Formula, Space group, System, Theory, Volume [Å³/atom]
Rb2AuH5, I4mm, +3.6% biaxial strain in the (001) plane, PBEsol+D3(BJ), 18.5